DFT results

formula & space group & system & method & result \\
\hline
orthorhombic RuNO$_{2}$F$_{6}$ & Cmmm & P = 1.5 GPa & r²SCANh & highest spin moment of any atom 1.875 μ_B \\
TiCo3 & R-3m & - & GGA-PBEsol & density of states within about 0.4 eV of the Fermi energy 1.387 states/eV per atom; electron spin polarization in an energy window around E$_{F}$ -11.49 %; highest spin moment of any atom 0.211 μ_B \\